DFT results

w-AlN, point defect Mn<sub>Al</sub>, charge +2, spin 1, about C3v symmetry, nucleus: Al with 4 N at 1.86 to 2.00 Å, 3.1 Å from the atom with the most spin, mean of 3 alike / PBEsol on HSE06 geometries (remark: the isotropic part lacks core polarization) / isotropic ²⁷Al HFCC 7.66 MHz / ²⁷Al anisotropic hyperfine constant b (A∥ = a + 2b) 1.30 MHz